Calculated properties

HISS predicts that tetragonal AgScSe2 (I-42d, tetragonal) has a volume per atom of 27.8 A^3/atom.
SevenNet-0 (machine-learned potential) predicts that orthorhombic La2ZnHg5Si2 (Amm2, orthorhombic) has a volume per atom of 23.9 A^3/atom.
DFT (LDA) gives tetragonal CdBeSe2 (I-42d, tetragonal) a volume per atom of 21.0 A^3/atom.
optB88-vdW gives TiNb2Pt (Ama2) a volume per atom of 16.9 A^3/atom.
hybrid DFT (HSE06) gives hexagonal LiCuS (P63/mmc, hexagonal) a volume per atom of 14.8 A^3/atom.
rMS-RPBEl predicts that tetragonal Ta2Nb5 (I4/mmm, tetragonal) has a volume per atom of 17.8 A^3/atom.
r2SCAN+D3(BJ) gives monoclinic In2Ga2Se3Te (Cm, monoclinic) a volume per atom of 28.5 A^3/atom.
r2SCAN+D3(BJ)+SOC gives monoclinic Rb2CdThSe4 (P2/m, monoclinic) a volume per atom of 30.9 A^3/atom.
DFT-PBEsol gives Cs3Li3P2 (R-3m) a volume per atom of 30.7 A^3/atom.
hybrid DFT (HSE06) predicts that monoclinic Al3InPAs3 (Cm, monoclinic) has a volume per atom of 18.7 A^3/atom.
DFT-PBEsol gives hexagonal Ti3ZnO (P63/mmc, hexagonal) a volume per atom of 13.3 A^3/atom.
PET-OMAD-S (machine-learned potential) predicts that cubic Y3AlN (Pm-3m, cubic) ((111) plane strained biaxially by -0.8%) has a volume per atom of 20.9 A^3/atom.
HISS predicts that orthorhombic AlNb5 (Cmmm, orthorhombic) (at 7.5 gigapascals) has a volume per atom of 16.8 A^3/atom.
DFT-PBEsol predicts that orthorhombic WRu2Ir (Ama2, orthorhombic) has a volume per atom of 14.0 A^3/atom.
SG4 gives triclinic MgBeSn2P2As2 (P1, triclinic) a volume per atom of 23.1 A^3/atom.
DFT-PBEsol predicts that monoclinic MgHg2S3 (Cc, monoclinic) (+3.6% uniaxial strain parallel to [010]) has a volume per atom of 24.5 A^3/atom.